Calculated properties

[DFT-r2SCAN] GaAl2P3 (P3m1, trigonal), neutral vacancy on the P sublattice (next to 1 Al and 3 Ga), 24 atoms/cell (remark: doubtful: the moment doesn't fit the electron count, so bands are partly filled on this k-mesh): total spin moment per cell = 0.554 μ_B, highest spin moment of any atom = 0.054 μ_B
[PBEsol+SOC] Na2FeBr4 (Cmmm, orthorhombic), Cl-for-Br substitution (5-fold site), 25% Cl substitution: total spin moment per cell = 3.998 μ_B, highest spin moment of any atom = 3.492 μ_B, largest single-atom μ_orb (magnitude) = 0.139 μ_B